Crystal, System, Theory, Remark, Activation barrier from the adsorbed state [eV], Energy of the transition state with respect to the separated reactants [eV]
"model SiOCH: methylated a-SiO2, 2.8 Si-CH3 nm⁻², 1.4 OH nm⁻²", "reaction O-H* + SiH2I2 → O-SiH2I* + HI, 1.45 nm² surface unit cell", r²SCAN+rVV10, this method missed its lab check on barriers; one patch of a glass that a learned potential made; the slab may have a lower form, 0.83, 0.27